DFT results

the aqueous equilibrium [Ga(H3SiO4)(H2O)5]²⁺ ⇌ [Ga(H3SiO4)(OH)(H2O)4]⁺ + H⁺, ligand, in any protonation state: silicate
functional: LC-ωPBE-D3(BJ)/SMD//B3LYP-D4 with no outer waters and a literature proton hydration energy
remark: the same calculation in ωB97M-V/SMD missed its lab check; the method's mean absolute error on like measurements is 4.1 log units
pKa (25 °C): 0.3

otherwise H-covered Si(001) with a (2×1) reconstruction, reaction Si2H6(g) → Si2H5* + H* (dissociative adsorption) at the two atoms of one dimer (bare Si and bare Si), 2.36 nm² cell
functional: RPBE//r2SCAN+rVV10
remark: r2SCAN+rVV10 missed its lab check on barriers
ΔE‡ (from the adsorbed state): 0.17 eV
ΔE‡ measured from the infinitely separated reactants: 0.31 eV
reverse activation energy: 1.99 eV
overall kinetic barrier (largest cumulative energy climb between any state and a later one): 0.31 eV

gas-phase dissociative ionization e⁻ + TaCl2(OMe) → TaCl(OMe) + Cl⁺ + 2 e⁻
functional: ωB97M-V//ωB97X-D3(BJ)
remark: not checked against measurements; spin-contaminated; a ground state's spin is unsure
thermochemical onset at 0 K: 17.69 eV

4H-SiC, complex of the C vacancy and an interstitial H atom (V_C–H_i), 4H polytype, charge -1, C1 symmetry
functional: RPBE at r2SCAN's lattice
mean bond length d_H–Si from the defect H to its 2 nearest Si atoms (96-atom host supercell): 1.622 Å

amorphous In2O3, O atom (bonded to 3 In; 2.75 Å from the defect) at interstitial H (charge -1; as H on metal; nearest metals In at 1.7 Å, In at 2.0 Å, In at 3.0 Å, In at 3.1 Å and In at 3.1 Å)
functional: HSE06 on r2SCAN geometries
remark: such values missed their lab check; a learned potential made the glass; usually not the lowest form at this charge; includes a lasting rearrangement of the glass
¹⁷O quadrupole coupling C_Q (eQV_zz/h): 5.37 MHz

substitutional Ta (Ru site, 0.2 Å deep) in Ru/Si-terminated RuSi(110) (CsCl prototype)
functional: rev-vdW-DF2
remark: this method missed its lab check on pure metals
Ta_Ru defect formation energy with chemical potentials from solid Ta and solid Ru: 0.89 eV
E_segr from a like site at 4.2 Å depth to this site (negative if exothermic): -1.02 eV

aqueous oxidation of the Ge-Si bond of GeH-Si at a corner of a ten-atom cage cut from silicon and capped with H, as on a (111) face, with Si elsewhere (a cluster model of SiGe) by H2O2, 3 further explicit waters, etchant at 1 mol/L, multistep oxidation
functional: ωB97M-V/SMD//B3LYP-D4
remark: this method missed its lab check; ωB97M-V's barriers for Ge and SiGe are far above those from measured etch rates
Gibbs energy of activation at 25 °C taken as the largest increase from the reactants or any preceding minimum: 125.5 kJ/mol
log10 of the per-bond transition state theory rate in s⁻¹ at 25 °C in 1 M etchant: -9.2
log10 of the bimolecular Eyring rate constant per bond (L mol⁻¹ s⁻¹, 25 °C, dilute limit): -9.2

gas-phase reaction HfCpCl3 + cyclo[NHSiH2NHSiH2] → Hf(NHSiH2NHSiH2(cyclo[CHCHCHCHCH]))Cl3, second reactant: a molecular model of a silazane ring of two Si; surface modeled: silicon nitride
functional: transition-state theory with Eckart tunneling on ωB97M-V//ωB97X-D3(BJ)
remark: not checked against measurements; another of the model's groups binds in the highest saddle, which may lie too low; a structure keeps a stray imaginary mode
log10 k at 100 °C (high-pressure limit, k in cm³ molecule⁻¹ s⁻¹): -28.7
log10 k at 200 °C (high-pressure limit, k in cm³ molecule⁻¹ s⁻¹): -26.2
log10 k at 300 °C (high-pressure limit, k in cm³ molecule⁻¹ s⁻¹): -24.5
log10 k at 400 °C (high-pressure limit, k in cm³ molecule⁻¹ s⁻¹): -23.3

t-ZrO2:Ba (P42/nmc) with 3.12% Ba on the cation sublattice and 1.56% charge-compensating V_O on the O sublattice, clamped to the polar phase's (001) plane at +1% biaxial strain, in its own lowest orientation, one quasi-random Zr31BaO63 cell
functional: DFT-LDA
remark: not checked against measurements; the tetragonal cell is distorted, and is tetragonal only on average
ε_∞ (mean): 5.43

C (Fd-3m, cubic), Ni on a lattice site (Ni_C), in its lowest form at each charge
functional: HSE
isotropic elastic dipole in charge state -1 with the Fermi level at the VBM (positive for lattice expansion): 26.0 eV

(101) surface of α-cristobalite SiO2 with a single-silanol density of 4.9 nm⁻², N atom (in C6H20HfLaN3O2; bonded to 2 C and Hf; one of 2 alike) of the adsorbed product of the step La-O-H* + Hf(NMe2)4 → La-O-Hf(NMe2)3* + HNMe2 (earlier: LaCp3 binds at O-H and loses Cp as CpH, then H2O replaces the grafted group's Cp with OH, releasing CpH (twice)), coverage 0.61 per nm²
functional: HSE06 ΔSCF on r2SCAN+rVV10 geometries
remark: its lab check passed, but had no case like this; the product may have lower forms; less sure, as electrons probably drifted into a level that the hole pulls down
N 1s XPS binding energy referred to the vacuum level of the surface before adsorption and calibrated to a single measured peak: 403.25 eV

hexagonal GeO2, substitutional N on the O site (N_O), charge +1, spin 1, about C1 symmetry, nucleus: N with 2 Ge at 1.93 to 1.95 Å, part of the defect and with the most spin
functional: PBEsol on HSE06 geometries
remark: a lower, rearranged state exists
isotropic hyperfine parameter A_iso of ¹⁴N: 23.5 MHz
¹⁴N dipolar HFCC A_dip (A∥ = A_iso + 2A_dip): -20.0 MHz
e²Qq/h (¹⁴N): -2.73 MHz
net unpaired spin inside the atomic Voronoi polyhedron: 1.685 electrons

reaction MoH2(Cp)* → MoH2* + (Cp)* on Mo(111)
functional: optB88-vdW//rev-vdW-DF2
remark: this method puts whole depositions too far uphill
reaction energy E_rxn, non-interacting separate adsorbates: -0.01 eV

theta-CuAl2 (I4/mcm, tetragonal)
functional: LAK
remark: not checked against measurements
ballistic conductance per unit area across the (001) plane: 1.08 ×10¹⁵ S/m²
ballistic conductance per unit area across the (100) plane: 0.915 ×10¹⁵ S/m²
ballistic conductance per unit area across the (110) plane: 0.880 ×10¹⁵ S/m²
ballistic conductance per unit area across the (101) plane: 0.958 ×10¹⁵ S/m²
ballistic conductance per unit area across the (111) plane: 0.951 ×10¹⁵ S/m²
orientation-averaged ballistic conductance per unit area: 0.941 ×10¹⁵ S/m²

ZrB2 (P6/mmm), AlB2-type structure, in shear on (11-20) along [0001], other stresses relaxed
functional: r²SCAN
remark: past the first instability in r2SCAN
E_strain at shear strain γ = 24.5%: 431.3 meV atom⁻¹
E_strain at shear strain γ = 28%: 539.2 meV atom⁻¹
E_strain at shear strain γ = 31.5%: 648.1 meV atom⁻¹
E_strain at shear strain γ = 35%: 755.9 meV atom⁻¹

bond-breaking step that turns adsorbed Al(CH3)2BrCl into adsorbed Al(CH3)2Br plus chlorine adatom on Al/Sc-terminated Al3Sc(111)
functional: rev-vdW-DF2
remark: this method puts whole depositions too far uphill
reaction energy E_rxn, non-interacting separate adsorbates: -0.33 eV